Computed values

compound  space group  functional  excess of the minimum direct energy gap over Eg (DFT, TASK functional) [eV]
Zr2TeO6  P2_1/c, #14  TASK  0.12